DFT-r2SCAN predicts that VMo8 [I4/mmm] has a volume of 15 Å³/atom.

DFT-r2SCAN gives LaMg5Ag4 [P4/mmm] a La 5d partial density of states at the Fermi level per eV per La atom of 1.68, a La 4f partial density of states at the Fermi level per eV per La atom of 0.20 and an Ag 4d partial density of states at the Fermi level per eV per Ag atom of 0.028.

r2SCAN shifted to the HSE06 gap with spin–orbit coupling gives Sr3TeO4I2 [Amm2] a direct optical absorption onset E_onset at 1 μm⁻¹ of 4.50 eV, a computed excess of the optical onset over the energy gap of 0.30 eV, a direct optical absorption onset E_onset at 10 μm⁻¹ of 5.07 eV, a direct optical absorption coefficient α at λ = 589 nm of 0.00 per μm and a theoretical maximum power conversion efficiency of a 0.5 μm thick solar cell from direct absorption of 0.0 %.

r2SCAN+rVV10 predicts that SrLaAuTe2S [Cmcm] has a magnitude of CQ(S) of 13.7 MHz and a max. NQR freq. (S) of 7.62 MHz.

DFT-r2SCAN gives AgAu(CN)4 [P2/c] an energy offset between the first and second valence bands of 0.00 eV.

r2SCAN+rVV10 predicts that Ba2Pt2Al [R-3m] has a volume of 32 Å³/atom.

DFT-r2SCAN gives Ca3Cu3Ge [C2/m] a bare conduction-electron plasma energy Ep of 3.17 eV, a lowest of the three principal unscreened plasma energies of 1.82 eV, a lowest plasmon excitation energy of 11.79 eV, a plasmonic FOM (−Re ε/Im ε) at 633 nm of 0.41, an absorptance averaged over the solar spectrum in the opaque limit of 39 % and a light transmittance τv of a 10 nm layer of 38 %.

DFT-HSE06 gives SnSiTe3 [P-31m] a computed electronic band gap of 0.0 eV.